Relaxed structures from a DFT study of Sc on Ge's site in GeO2 (P42/mnm)

They can include metastable forms and reference structures, such as a clean host or a free molecule. Learned potentials proposed many of the starting structures, and made any amorphous part.

A periodic cell (Ge47O96Sc, net moment 1 μB), relaxed in HSE06:
144
Lattice="0 8.8155 8.5845 8.8155 0 -8.5845 0 8.8155 -8.5845" pbc="T T T"
O 7.487 7.459 -14.313
Ge 8.744 8.886 -14.208
O 7.972 5.275 -12.883
Ge 6.62 6.612 -12.872
O 5.28 7.968 -12.88
O 7.936 9.694 -12.801
Ge 8.811 4.409 -11.449
O 7.464 7.464 -11.434
Ge 4.41 8.809 -11.446
O 5.747 10.172 -11.432
O 7.459 11.883 -11.433
O 7.958 5.258 -10.012
Ge 6.609 6.608 -10.011
O 5.256 7.955 -10.007
O 3.559 9.665 -10.017
O 7.958 9.672 -9.996
Ge 6.601 11.029 -10.01
O 5.258 12.373 -10.02
O 7.965 14.071 -10.017
O 7.481 3.028 -8.586
Ge 8.814 4.399 -8.585
O 5.756 5.749 -8.584
O 3.029 7.478 -8.568
O 7.461 7.462 -8.582
Ge 4.407 8.821 -8.582
Ge 8.813 8.817 -8.575
O 1.434 10.227 -8.571
O 5.755 10.169 -8.581
O 7.461 11.875 -8.581
Ge 8.809 13.223 -8.582
O 7.403 16.196 -8.571
O 5.267 3.548 -7.157
O 3.583 5.232 -7.156
O 7.957 5.255 -7.157
Ge 6.614 6.605 -7.154
O 5.254 7.952 -7.156
O 7.958 9.672 -7.159
Ge 6.606 11.024 -7.155
Ge 2.23 11.054 -7.159
Ge 6.576 15.4 -7.159
Ge 6.607 2.208 -7.128
Ge 2.295 6.52 -7.147
O 3.564 9.675 -7.147
O 5.262 12.369 -7.144
O 7.955 14.066 -7.147
O 7.916 0.899 -6.996
O 0.905 7.909 -6.994
O 5.722 1.377 -5.695
O 3.064 3.058 -5.721
O 7.437 3.092 -5.695
Ge 4.424 4.39 -5.708
Ge 8.81 4.409 -5.719
O 1.36 5.75 -5.726
O 5.757 5.75 -5.721
O 3.065 7.455 -5.726
O 7.46 7.46 -5.73
Ge 4.417 8.821 -5.724
Ge 8.814 8.816 -5.74
O 1.356 10.143 -5.729
O 5.757 10.166 -5.728
O 3.054 11.871 -5.717
O 7.464 11.873 -5.728
Ge 4.407 13.223 -5.722
Ge 8.81 13.213 -5.724
O 5.759 14.576 -5.717
Ge 6.588 2.226 -4.272
O 0.854 3.558 -4.296
O 5.254 3.561 -4.275
O 3.549 5.266 -4.298
O 7.968 5.265 -4.288
Ge 2.194 6.621 -4.286
Ge 6.613 6.612 -4.292
O 0.836 7.979 -4.262
O 5.256 7.961 -4.296
O 3.54 9.658 -4.299
O 7.961 9.669 -4.328
Ge 2.203 11.01 -4.288
Ge 6.609 11.021 -4.3
O 0.846 12.35 -4.296
O 5.255 12.375 -4.301
O 3.554 14.076 -4.301
O 3.063 3.066 -2.865
Ge 4.395 4.42 -2.855
O 1.343 5.766 -2.862
O 5.748 5.752 -2.865
O 3.049 7.472 -2.862
O 7.454 7.452 -2.871
Ge 4.406 8.82 -2.864
O 5.713 10.194 -2.89
O 3.057 11.873 -2.863
O 7.436 11.917 -2.89
Ge 0.006 13.22 -2.862
Ge 4.399 13.231 -2.869
O 1.372 14.54 -2.882
O 5.758 14.573 -2.863
O 3.09 16.258 -2.882
Ge 0.001 8.814 -2.818
O 1.351 10.166 -2.849
O 7.903 9.727 -1.612
O 0.885 16.745 -1.555
Ge 6.605 11.025 -1.462
Ge 2.183 15.447 -1.456
Ge 2.227 2.22 -1.432
O 0.855 3.558 -1.437
O 3.545 5.27 -1.436
Ge 2.206 6.609 -1.427
Ge 6.595 6.587 -1.432
O 0.855 7.96 -1.412
O 5.257 7.959 -1.437
O 3.557 9.672 -1.427
Ge 2.207 11.021 -1.427
O 0.86 12.374 -1.423
O 5.262 12.368 -1.439
O 3.551 14.079 -1.424
Sc 8.736 8.894 -0.052
O 3.091 3.097 -0.003
Ge 4.405 4.409 0.001
O 5.718 5.723 -0.003
O 1.35 5.755 0.001
O 3.06 7.464 0.001
Ge 4.415 8.816 -0.001
O 5.787 10.149 -0.002
O 1.353 10.169 0.003
O 3.065 11.874 0.001
Ge 4.425 13.205 -0.016
O 1.337 14.601 0.016
O 0.852 3.557 1.439
O 3.552 5.262 1.441
Ge 2.207 6.608 1.429
O 0.853 7.961 1.426
O 5.258 7.962 1.439
O 3.56 9.673 1.427
Ge 2.209 11.016 1.431
O 0.863 12.376 1.428
O 1.349 5.755 2.857
O 3.06 7.465 2.857
Ge 4.405 8.82 2.865
O 1.354 10.17 2.854
Ge 2.206 6.609 4.282
O 0.857 7.957 4.256
O 3.55 9.662 4.296
Ge 2.203 11.017 4.293
Ge 0.008 8.807 5.677
O 1.363 10.176 5.714

A periodic cell (Ge47O96Sc, charge -1), relaxed in HSE06:
144
Lattice="0 8.8155 8.5845 8.8155 0 -8.5845 0 8.8155 -8.5845" pbc="T T T"
O 7.452 7.452 -14.3
O 7.966 5.268 -12.878
Ge 6.614 6.615 -12.878
O 5.267 7.967 -12.878
Ge 6.609 11.021 -12.869
O 7.96 9.67 -12.846
Ge 8.809 4.409 -11.448
O 7.463 7.463 -11.438
Ge 4.409 8.81 -11.448
O 5.758 10.164 -11.441
O 7.466 11.873 -11.441
O 7.957 5.262 -10.011
Ge 6.61 6.61 -10.014
O 5.262 7.958 -10.011
O 3.566 9.671 -10.022
O 7.961 9.67 -10.007
Ge 6.607 11.024 -10.013
O 5.264 12.366 -10.024
O 7.959 14.065 -10.022
O 7.474 3.042 -8.584
Ge 4.407 4.408 -8.584
Ge 8.812 4.399 -8.584
O 5.757 5.757 -8.584
O 3.042 7.475 -8.584
O 7.464 7.464 -8.584
Ge 4.399 8.812 -8.584
O 5.757 10.166 -8.584
O 7.465 11.874 -8.584
O 5.261 3.554 -7.155
O 3.553 5.262 -7.155
O 7.957 5.262 -7.156
Ge 6.61 6.61 -7.154
O 5.262 7.958 -7.157
O 7.961 9.67 -7.161
Ge 2.226 11.042 -7.154
Ge 6.607 11.024 -7.155
Ge 6.588 15.404 -7.154
Ge 6.62 2.195 -7.131
Ge 2.195 6.62 -7.131
O 3.566 9.671 -7.146
O 5.264 12.366 -7.144
O 7.959 14.065 -7.146
O 7.917 0.898 -7.012
O 0.898 7.918 -7.012
O 5.72 1.376 -5.7
O 3.057 3.057 -5.72
O 7.439 3.095 -5.7
Ge 4.407 4.408 -5.722
Ge 8.809 4.409 -5.72
O 1.375 5.72 -5.7
O 5.758 5.758 -5.72
O 3.095 7.44 -5.7
O 7.463 7.463 -5.73
Ge -0.001 8.816 -5.695
Ge 4.409 8.81 -5.72
O 1.363 10.179 -5.716
O 5.758 10.164 -5.727
O 3.064 11.88 -5.719
O 7.466 11.873 -5.727
Ge 4.407 13.223 -5.722
O 5.75 14.566 -5.719
O 5.258 3.557 -4.287
O 3.556 5.259 -4.287
O 7.966 5.268 -4.29
Ge 2.205 6.61 -4.284
Ge 6.614 6.615 -4.29
O 0.854 7.961 -4.262
O 5.267 7.967 -4.29
O 3.547 9.664 -4.294
O 7.96 9.67 -4.322
Ge 2.2 11.017 -4.293
Ge 6.609 11.021 -4.299
O 0.848 12.363 -4.294
O 5.258 12.372 -4.296
O 3.556 14.074 -4.296
O 3.064 3.065 -2.865
Ge 4.407 4.408 -2.862
O 1.348 5.758 -2.857
O 5.75 5.751 -2.865
O 3.057 7.467 -2.857
O 7.452 7.452 -2.868
Ge 4.406 8.821 -2.863
O 1.352 10.168 -2.853
O 5.72 10.191 -2.883
O 3.057 11.873 -2.863
O 7.439 11.911 -2.883
Ge 0.005 13.222 -2.863
Ge 4.407 13.223 -2.862
O 1.375 14.536 -2.883
O 5.758 14.574 -2.863
O 3.095 16.256 -2.883
Ge 0 8.816 -2.848
O 7.917 9.714 -1.572
O 0.898 16.733 -1.572
Ge 6.62 11.011 -1.452
Ge 2.195 15.436 -1.452
Ge 2.226 2.227 -1.43
O 0.855 3.566 -1.437
O 3.55 5.265 -1.439
Ge 2.208 6.607 -1.428
Ge 6.588 6.589 -1.43
O 0.854 7.961 -1.423
O 5.249 7.96 -1.437
O 3.553 9.673 -1.427
Ge 2.205 11.021 -1.43
O 0.857 12.369 -1.427
O 5.261 12.369 -1.429
O 3.553 14.077 -1.429
Sc -0.001 0 0
O 1.434 1.435 0.001
O 3.099 3.099 0.001
Ge 4.407 4.408 0
O 5.716 5.716 0
O 1.35 5.757 0.001
O 7.38 7.381 0
O 3.058 7.466 0
Ge -0.001 8.816 0
Ge 4.416 8.819 0.001
O 1.351 10.167 0.001
O 5.773 10.157 0.001
O 3.058 11.874 0
Ge 0.003 13.232 0
O 1.34 14.589 0
O 0.855 3.566 1.438
O 3.55 5.265 1.44
Ge 2.208 6.607 1.429
O 0.854 7.961 1.424
O 5.249 7.96 1.438
O 3.553 9.673 1.428
Ge 2.205 11.021 1.431
O 0.857 12.369 1.428
Ge -0.001 8.816 2.848
O 1.348 5.758 2.858
O 3.057 7.467 2.858
Ge 4.406 8.821 2.864
O 1.352 10.168 2.854
Ge 0.005 13.222 2.864
Ge 2.205 6.61 4.285
O 0.854 7.961 4.263
O 3.547 9.664 4.295
Ge 2.2 11.017 4.294
O 0.848 12.363 4.295
Ge 0 8.816 5.696
O 1.363 10.179 5.717

A periodic cell (Ge47O96Sc, net moment 1 μB), relaxed in DD-r2SCAN (24.9% exact exchange):
144
Lattice="0 8.7384 8.5328 8.7384 0 -8.5328 0 8.7384 -8.5328" pbc="T T T"
O 7.426 7.397 -14.227
Ge 8.663 8.814 -14.118
O 7.901 5.232 -12.807
Ge 6.563 6.555 -12.796
O 5.237 7.897 -12.803
O 7.862 9.614 -12.721
Ge 8.734 4.371 -11.381
O 7.403 7.402 -11.366
Ge 4.372 8.732 -11.378
O 5.694 10.081 -11.364
O 7.396 11.783 -11.364
O 7.886 5.215 -9.952
Ge 6.551 6.55 -9.952
O 3.526 9.583 -9.958
O 5.215 12.262 -9.96
O 7.894 13.951 -9.958
O 5.214 7.883 -9.948
O 7.886 9.591 -9.936
Ge 6.544 10.933 -9.949
O 7.419 3.003 -8.536
O 5.704 5.697 -8.533
O 3.007 7.413 -8.516
O 7.399 7.4 -8.531
Ge 4.368 8.744 -8.531
Ge 8.736 8.741 -8.524
O 1.423 10.137 -8.519
O 5.702 10.078 -8.53
O 7.399 11.775 -8.53
Ge 8.733 13.108 -8.531
O 7.34 16.054 -8.519
Ge 6.546 2.192 -7.085
O 5.225 3.514 -7.115
O 3.554 5.185 -7.113
O 7.885 5.211 -7.115
Ge 2.281 6.458 -7.106
Ge 6.556 6.548 -7.112
O 5.212 7.88 -7.114
O 3.53 9.593 -7.104
O 7.887 9.59 -7.117
Ge 6.549 10.928 -7.112
Ge 2.211 10.958 -7.115
O 5.219 12.258 -7.101
O 7.884 13.946 -7.104
Ge 6.519 15.266 -7.115
O 0.899 7.839 -6.956
O 7.841 0.897 -6.947
O 5.669 1.364 -5.66
O 3.041 3.034 -5.687
O 7.374 3.07 -5.66
Ge 4.387 4.351 -5.673
Ge 8.733 4.372 -5.685
O 1.346 5.698 -5.694
O 5.705 5.697 -5.687
O 3.041 7.392 -5.694
O 7.398 7.398 -5.697
Ge 4.378 8.742 -5.69
Ge 8.737 8.74 -5.706
O 1.342 10.05 -5.695
O 5.704 10.075 -5.694
O 3.03 11.77 -5.683
O 7.402 11.773 -5.694
Ge 4.369 13.108 -5.689
Ge 8.735 13.099 -5.69
O 5.706 14.447 -5.683
O 0.85 3.525 -4.271
O 3.515 5.223 -4.273
O 7.896 5.222 -4.263
Ge 2.175 6.564 -4.263
Ge 6.556 6.554 -4.267
O 5.214 7.888 -4.271
O 3.506 9.576 -4.274
O 7.889 9.588 -4.304
Ge 2.184 10.914 -4.263
Ge 6.551 10.925 -4.276
O 0.841 12.24 -4.27
O 5.211 12.266 -4.276
O 3.52 13.956 -4.277
Ge 6.53 2.208 -4.245
O 5.21 3.528 -4.249
O 0.831 7.908 -4.239
O 7.392 7.389 -2.855
O 5.658 10.105 -2.875
O 7.372 11.819 -2.875
Ge 4.36 13.117 -2.854
O 1.358 14.411 -2.865
O 3.066 16.119 -2.865
O 3.039 3.042 -2.849
Ge 4.356 4.382 -2.838
O 1.329 5.713 -2.846
O 5.696 5.7 -2.849
O 3.025 7.409 -2.846
Ge 0.002 8.737 -2.801
Ge 4.367 8.742 -2.848
O 1.337 10.074 -2.833
O 3.033 11.772 -2.847
Ge 0.006 13.105 -2.845
O 5.705 14.444 -2.847
O 7.828 9.649 -1.616
Ge 6.543 10.934 -1.457
O 0.88 16.597 -1.547
Ge 2.208 2.2 -1.425
O 0.851 3.524 -1.43
O 3.512 5.227 -1.429
Ge 6.538 6.53 -1.425
Ge 2.187 6.552 -1.419
O 0.85 7.888 -1.404
O 5.214 7.888 -1.43
O 3.523 9.59 -1.419
Ge 2.188 10.925 -1.419
O 0.855 12.263 -1.415
O 5.218 12.259 -1.432
O 3.517 13.959 -1.416
Ge 2.166 15.311 -1.446
Sc 8.648 8.829 -0.058
O 3.067 3.072 -0.003
Ge 0 4.361 -0.002
Ge 4.367 4.371 0
O 1.337 5.702 0
O 5.666 5.672 -0.003
O 3.036 7.402 0
Ge 4.377 8.738 -0.002
O 1.339 10.078 0.002
O 5.735 10.057 -0.004
O 3.042 11.773 0
Ge 4.387 13.09 -0.017
O 1.325 14.47 0.016
O 0.847 3.523 1.43
O 3.519 5.22 1.432
Ge 2.188 6.551 1.42
O 0.849 7.889 1.416
O 5.215 7.891 1.43
O 3.527 9.592 1.417
Ge 2.19 10.92 1.421
O 0.859 12.265 1.419
O 1.335 5.702 2.839
O 3.036 7.403 2.839
Ge 4.367 8.743 2.848
O 1.341 10.079 2.836
O 0.853 7.885 4.229
Ge 2.187 6.551 4.256
O 3.516 9.581 4.27
Ge 2.184 10.921 4.266
Ge 0.009 8.729 5.64
O 1.349 10.085 5.677

A periodic cell (Ge47O96Sc, charge -1), relaxed in DD-r2SCAN (24.9% exact exchange):
144
Lattice="0 8.7384 8.5328 8.7384 0 -8.5328 0 8.7384 -8.5328" pbc="T T T"
O 7.389 7.39 -14.213
O 7.894 5.225 -12.801
Ge 6.556 6.557 -12.8
O 5.224 7.895 -12.801
O 7.888 9.589 -12.769
Ge 6.552 10.925 -12.792
Ge 8.732 4.371 -11.379
O 7.4 7.401 -11.369
Ge 4.371 8.733 -11.379
O 5.705 10.073 -11.373
O 7.404 11.771 -11.373
O 7.885 5.219 -9.951
Ge 6.552 6.552 -9.954
O 5.219 7.886 -9.951
O 3.533 9.59 -9.962
Ge 6.55 10.927 -9.953
O 5.221 12.256 -9.963
O 7.887 13.944 -9.962
O 7.888 9.588 -9.947
O 7.41 3.019 -8.532
Ge 4.369 4.369 -8.532
Ge 8.736 4.361 -8.532
O 5.704 5.704 -8.532
O 3.019 7.411 -8.532
O 7.401 7.402 -8.532
Ge 4.36 8.736 -8.532
O 5.704 10.074 -8.532
O 7.402 11.773 -8.532
Ge 6.559 2.179 -7.089
O 5.217 3.521 -7.112
O 3.52 5.218 -7.112
O 7.885 5.219 -7.114
Ge 2.179 6.56 -7.089
Ge 6.552 6.552 -7.111
O 5.219 7.886 -7.114
O 3.533 9.59 -7.103
O 7.888 9.588 -7.118
Ge 2.207 10.946 -7.11
Ge 6.55 10.927 -7.112
O 5.221 12.256 -7.101
O 7.887 13.944 -7.103
Ge 6.531 15.27 -7.11
O 7.843 0.895 -6.965
O 0.894 7.844 -6.965
O 5.666 1.362 -5.666
O 3.033 3.033 -5.686
O 7.376 3.072 -5.666
Ge 4.369 4.369 -5.686
Ge 8.732 4.371 -5.686
O 1.361 5.667 -5.666
O 5.705 5.705 -5.686
O 3.072 7.377 -5.666
O 7.4 7.401 -5.696
Ge 0 8.739 -5.661
Ge 4.371 8.733 -5.686
O 1.348 10.087 -5.68
O 5.705 10.073 -5.692
O 3.04 11.779 -5.684
O 7.404 11.771 -5.692
Ge 4.369 13.108 -5.688
O 5.698 14.437 -5.684
O 5.215 3.523 -4.261
O 3.523 5.216 -4.261
O 7.894 5.225 -4.264
Ge 2.186 6.552 -4.259
Ge 6.556 6.557 -4.265
O 5.224 7.895 -4.264
O 3.513 9.582 -4.268
O 7.888 9.588 -4.296
Ge 2.181 10.92 -4.267
Ge 6.552 10.925 -4.273
O 0.843 12.252 -4.268
O 5.215 12.262 -4.271
O 3.523 13.954 -4.271
O 0.85 7.889 -4.236
O 7.389 7.39 -2.852
O 5.666 10.1 -2.866
O 7.376 11.81 -2.866
O 1.361 14.405 -2.866
O 3.072 16.115 -2.866
O 3.04 3.04 -2.848
Ge 4.369 4.369 -2.844
O 1.334 5.706 -2.84
O 5.698 5.698 -2.848
O 3.033 7.404 -2.84
Ge 0 8.739 -2.831
Ge 4.367 8.744 -2.846
O 1.337 10.076 -2.836
O 3.033 11.772 -2.846
Ge 0.005 13.106 -2.846
Ge 4.369 13.108 -2.846
O 5.705 14.444 -2.846
O 7.843 9.633 -1.567
O 0.894 16.582 -1.567
Ge 2.207 2.207 -1.422
O 0.851 3.533 -1.429
O 3.517 5.221 -1.431
Ge 6.531 6.531 -1.422
Ge 2.188 6.55 -1.42
O 0.849 7.889 -1.414
O 5.205 7.887 -1.429
O 3.519 9.591 -1.418
Ge 2.186 10.925 -1.421
Ge 6.559 10.917 -1.443
O 0.852 12.258 -1.418
O 5.217 12.259 -1.42
O 3.52 13.956 -1.42
Ge 2.179 15.298 -1.443
Sc 0 0 0
O 1.422 1.423 0
O 3.074 3.074 0
Ge 4.369 4.369 0
O 1.335 5.705 0
O 5.664 5.664 0
O 7.315 7.316 0
O 3.034 7.403 0
Ge 0 8.739 0
Ge 4.377 8.741 0
O 1.336 10.075 0
O 5.719 10.066 0
O 3.034 11.773 0
Ge 0.002 13.116 0
O 1.327 14.458 0
O 0.851 3.533 1.43
O 3.517 5.221 1.432
Ge 2.188 6.55 1.421
O 0.849 7.889 1.415
O 5.205 7.887 1.43
O 3.519 9.591 1.419
Ge 2.186 10.925 1.422
O 0.852 12.258 1.419
O 1.334 5.706 2.841
O 3.033 7.404 2.841
Ge 0 8.739 2.832
Ge 4.367 8.744 2.847
O 1.337 10.076 2.837
Ge 0.005 13.106 2.847
O 0.85 7.889 4.237
Ge 2.186 6.552 4.26
O 3.513 9.582 4.269
Ge 2.181 10.92 4.268
O 0.843 12.252 4.269
Ge 0 8.739 5.662
O 1.348 10.087 5.681

A periodic cell (Ge47O96Sc, charge -1), relaxed in r2SCAN:
144
Lattice="0 8.8232 8.6103 8.8232 0 -8.6103 0 8.8232 -8.6103" pbc="T T T"
O 7.46 7.461 -14.344
O 7.973 5.274 -12.917
Ge 6.62 6.621 -12.917
O 5.274 7.973 -12.917
O 7.966 9.68 -12.886
Ge 6.615 11.031 -12.908
Ge 8.817 4.413 -11.482
O 7.471 7.471 -11.473
Ge 4.413 8.818 -11.482
O 5.762 10.172 -11.476
O 7.474 11.885 -11.476
O 3.567 9.681 -10.052
O 5.27 12.376 -10.054
O 7.965 14.079 -10.052
O 7.963 5.268 -10.042
Ge 6.615 6.616 -10.044
O 5.267 7.964 -10.042
O 7.966 9.68 -10.038
Ge 6.613 11.033 -10.043
O 7.482 3.046 -8.61
Ge 4.411 4.412 -8.61
Ge 8.82 4.403 -8.61
O 5.761 5.761 -8.61
O 3.045 7.482 -8.61
O 7.472 7.472 -8.61
Ge 4.402 8.82 -8.61
O 5.76 10.174 -8.61
O 7.473 11.886 -8.61
Ge 6.625 2.198 -7.153
O 5.267 3.556 -7.176
O 3.555 5.268 -7.176
O 7.963 5.268 -7.178
Ge 2.197 6.626 -7.153
Ge 6.615 6.616 -7.175
O 5.267 7.964 -7.178
O 3.567 9.681 -7.168
O 7.966 9.68 -7.182
Ge 6.613 11.033 -7.177
Ge 2.228 11.052 -7.176
O 5.27 12.376 -7.166
O 7.965 14.079 -7.168
Ge 6.594 15.418 -7.176
O 7.923 0.9 -7.035
O 0.899 7.924 -7.035
O 5.723 1.377 -5.717
O 3.061 3.061 -5.737
O 7.446 3.1 -5.717
Ge 4.411 4.412 -5.738
Ge 8.817 4.413 -5.738
O 1.376 5.723 -5.717
O 5.762 5.762 -5.737
O 3.1 7.447 -5.717
O 7.471 7.471 -5.747
Ge 0 8.823 -5.714
Ge 4.413 8.818 -5.738
O 1.362 10.186 -5.734
O 5.762 10.172 -5.744
O 3.068 11.891 -5.736
O 7.474 11.885 -5.744
Ge 4.411 13.235 -5.739
O 5.755 14.578 -5.736
O 5.264 3.559 -4.299
O 3.558 5.265 -4.3
O 7.973 5.274 -4.302
Ge 2.207 6.616 -4.297
Ge 6.62 6.621 -4.303
O 0.856 7.967 -4.276
O 5.274 7.973 -4.302
O 3.549 9.674 -4.307
O 7.966 9.68 -4.334
Ge 2.202 11.026 -4.307
Ge 6.615 11.031 -4.312
O 0.85 12.372 -4.307
O 5.264 12.382 -4.31
O 3.558 14.088 -4.31
O 3.068 3.068 -2.873
Ge 4.411 4.412 -2.87
O 1.348 5.762 -2.866
O 5.755 5.755 -2.873
O 3.061 7.475 -2.866
O 7.46 7.46 -2.876
Ge 0 8.823 -2.857
Ge 4.41 8.829 -2.872
O 1.352 10.176 -2.862
O 5.723 10.2 -2.892
O 3.061 11.884 -2.872
O 7.446 11.923 -2.892
Ge 0.005 13.233 -2.872
Ge 4.411 13.235 -2.871
O 1.376 14.547 -2.892
O 5.762 14.586 -2.872
O 3.1 16.27 -2.892
O 7.923 9.723 -1.575
O 0.899 16.747 -1.575
Ge 6.625 11.021 -1.456
Ge 2.197 15.449 -1.456
Ge 2.228 2.229 -1.434
O 0.857 3.568 -1.442
O 3.553 5.27 -1.443
Ge 2.21 6.613 -1.433
Ge 6.594 6.595 -1.434
O 0.856 7.967 -1.427
O 5.255 7.966 -1.442
O 3.555 9.683 -1.431
Ge 2.207 11.031 -1.434
O 0.859 12.379 -1.431
O 5.267 12.379 -1.433
O 3.555 14.091 -1.433
Sc 0 0 0
O 1.434 1.435 0
O 3.102 3.103 0
Ge 4.411 4.412 0
O 5.72 5.72 0
O 1.35 5.761 0
O 7.388 7.389 0
O 3.062 7.473 0
Ge 0 8.823 0
Ge 4.42 8.827 0
O 1.351 10.175 0
O 5.777 10.164 0
O 3.062 11.885 0
Ge 0.003 13.244 0
O 1.34 14.601 0
O 0.857 3.568 1.442
O 3.553 5.27 1.444
Ge 2.21 6.613 1.434
O 0.856 7.967 1.428
O 5.255 7.966 1.442
O 3.555 9.683 1.432
Ge 2.207 11.031 1.435
O 0.859 12.379 1.432
O 1.348 5.762 2.866
O 3.061 7.475 2.866
Ge 0 8.823 2.858
Ge 4.41 8.829 2.873
O 1.352 10.176 2.863
Ge 0.005 13.233 2.873
Ge 2.207 6.616 4.298
O 0.856 7.967 4.276
O 3.549 9.674 4.308
Ge 2.202 11.026 4.308
O 0.85 12.372 4.308
Ge 0 8.823 5.715
O 1.362 10.186 5.734

A periodic cell (Ge47O96Sc, net moment 1 μB), relaxed in HSEsol:
144
Lattice="0 8.7437 8.5478 8.7437 0 -8.5478 0 8.7437 -8.5478" pbc="T T T"
O 7.428 7.399 -14.253
Ge 8.679 8.809 -14.153
O 7.905 5.235 -12.828
Ge 6.565 6.558 -12.817
O 5.24 7.902 -12.826
O 7.871 9.616 -12.751
Ge 8.739 4.374 -11.4
O 7.406 7.406 -11.386
Ge 4.375 8.738 -11.398
O 5.7 10.086 -11.385
O 7.401 11.788 -11.385
O 7.891 5.218 -9.969
Ge 6.555 6.555 -9.969
O 5.215 7.888 -9.965
O 3.529 9.589 -9.975
O 7.891 9.596 -9.955
Ge 6.548 10.939 -9.968
O 5.217 12.27 -9.978
O 7.898 13.959 -9.975
O 7.422 3.007 -8.55
Ge 8.743 4.364 -8.549
O 5.707 5.702 -8.547
O 3.006 7.421 -8.533
O 7.402 7.405 -8.545
Ge 8.741 8.746 -8.539
Ge 4.371 8.75 -8.546
O 1.422 10.142 -8.534
O 5.706 10.084 -8.545
O 7.403 11.781 -8.545
Ge 8.737 13.117 -8.546
O 7.345 16.065 -8.534
Ge 6.552 2.192 -7.098
O 5.225 3.518 -7.126
O 3.55 5.194 -7.125
O 7.89 5.215 -7.127
Ge 2.267 6.476 -7.117
Ge 6.559 6.553 -7.123
O 5.213 7.885 -7.126
O 3.535 9.601 -7.116
O 7.891 9.596 -7.128
Ge 6.553 10.935 -7.124
Ge 2.213 10.964 -7.128
O 5.221 12.266 -7.114
O 7.886 13.952 -7.116
Ge 6.523 15.274 -7.128
O 7.85 0.894 -6.966
O 0.899 7.845 -6.965
O 5.673 1.366 -5.671
O 3.041 3.036 -5.697
O 7.378 3.071 -5.671
Ge 4.387 4.357 -5.685
Ge 8.738 4.375 -5.695
O 1.345 5.702 -5.701
O 5.708 5.703 -5.697
O 3.041 7.398 -5.701
O 7.402 7.403 -5.706
Ge 4.381 8.75 -5.7
Ge 8.742 8.745 -5.715
O 1.345 10.06 -5.705
O 5.709 10.082 -5.703
O 3.032 11.778 -5.692
O 7.405 11.778 -5.703
Ge 4.371 13.116 -5.698
Ge 8.737 13.106 -5.7
O 5.709 14.455 -5.692
Ge 6.536 2.207 -4.255
O 0.849 3.528 -4.278
O 5.212 3.531 -4.258
O 3.517 5.227 -4.28
O 7.901 5.225 -4.27
Ge 2.176 6.568 -4.267
Ge 6.56 6.558 -4.274
O 5.215 7.894 -4.278
O 3.509 9.582 -4.281
O 7.894 9.593 -4.309
Ge 2.186 10.922 -4.27
Ge 6.555 10.932 -4.282
O 0.841 12.247 -4.278
O 5.214 12.273 -4.282
O 3.523 13.964 -4.283
O 0.833 7.911 -4.245
O 3.039 3.044 -2.854
O 5.7 5.704 -2.854
O 7.395 7.394 -2.859
Ge 4.37 8.748 -2.852
O 5.663 10.111 -2.877
O 3.034 11.779 -2.85
O 7.376 11.824 -2.877
Ge 0.006 13.113 -2.85
Ge 4.364 13.124 -2.857
O 1.36 14.419 -2.87
O 5.708 14.453 -2.85
O 3.068 16.128 -2.87
Ge 4.36 4.384 -2.844
O 1.33 5.717 -2.849
O 3.027 7.414 -2.849
Ge 0 8.743 -2.808
O 1.338 10.082 -2.838
O 7.838 9.65 -1.604
Ge 6.55 10.938 -1.455
O 0.88 16.607 -1.548
Ge 2.209 2.202 -1.427
O 0.85 3.527 -1.431
O 3.514 5.229 -1.431
Ge 6.542 6.535 -1.427
Ge 2.188 6.556 -1.421
O 0.85 7.894 -1.407
O 5.217 7.893 -1.431
O 3.525 9.596 -1.421
Ge 2.189 10.932 -1.421
O 0.855 12.272 -1.417
O 5.22 12.267 -1.432
O 3.519 13.968 -1.418
Ge 2.168 15.319 -1.45
O 3.068 3.074 -0.003
Ge 4.37 4.374 0
O 1.337 5.706 0.001
O 5.67 5.676 -0.003
O 3.037 7.406 0.001
Ge 4.38 8.745 -0.001
Sc 8.667 8.82 -0.049
O 1.339 10.085 0.002
O 5.737 10.065 -0.002
O 3.041 11.78 0.001
Ge 4.387 13.1 -0.015
O 1.322 14.481 0.015
O 0.848 3.526 1.433
O 3.521 5.222 1.434
Ge 2.189 6.555 1.423
O 0.849 7.895 1.419
O 5.217 7.896 1.433
O 3.528 9.597 1.421
Ge 2.191 10.928 1.424
O 0.858 12.274 1.422
O 1.336 5.706 2.844
O 3.037 7.407 2.844
O 1.341 10.086 2.842
Ge 4.369 8.749 2.853
O 0.852 7.891 4.239
Ge 2.188 6.556 4.264
O 3.519 9.586 4.277
Ge 2.185 10.928 4.274
Ge 0.007 8.736 5.654
O 1.349 10.092 5.689
